DFT results

When Hg₂ZnSeTe₂(100) surface (space group Imm2, No. 44) (4.4 Å thick) is calculated with PBE+D3(BJ) (remark: doubtful: it includes the strain energy of another functional's geometry), the specific surface energy is 0.29 J m-2. We ran DFT-PBE on the (100) surface of MgO (space group P42/mnm) (13.9 Å film) and found that its specific surface energy is 0.93 J m-2. In experiments on MgO (phase not stated), the surface energy is 1.2 J/m² ((100) face, 77 K, effective fracture surface energy, in liquid N2, cleavage). When RbAuO(110) surface (space group I4/mmm, No. 139) (14.0 Å thick) is calculated with MACE-MPA-0 (machine-learned potential), the specific surface energy is 0.19 J m-2. When Si₂CGe(112̄0) surface (space group R3m, No. 160) (5.1 Å thick) is calculated with DFT-PBEsol, the specific surface energy is 0.88 J m-2.